Task: estimate the r²SCAN result for the (101) surface plane of niobium trialuminide in I4/mmm, No. 139 (D022 structure, 17.5 Å slab, with a stepped cut in a cell of 5.07 × 7.42 Å at 73°, for the outermost Al atom) (remark: r2SCAN probably overstates the clean faces' magnetism).
Answer: Bader charge -0.10 e, shortest Al-Al distance 2.666 Å and atomic magnetic moment 0.00 μB

Task: estimate the r²SCAN result for the (100) surface plane of intermetallic NiGa in Pm-3m, No. 221 (slab thickness 17.3 Å, stepped cleavage surface, lateral cell dimensions 4.07 × 4.07 Å, Ni at depth 1.28 Å from the uppermost atom) (remark: r2SCAN probably overstates the clean faces' magnetism).
Answer: Bader charge -0.27 e and shortest Ni-Ga distance 2.402 Å